Computed values

Crystal & Method & Remark & Result \\
\hline
*HCOOH → *COOH + *H over Mo(111) & rev-vdW-DF2 & this method missed its lab check & forward activation barrier from the adsorbed reactant 0.38 eV; apparent activation barrier, referenced to the gas-phase reactant -1.34 eV \\
*CH$_2$CH → *C$_2$H$_2$ + *H over Ru(0001) & rev-vdW-DF2 & this method missed its lab check & forward activation barrier from the adsorbed reactant 0.38 eV \\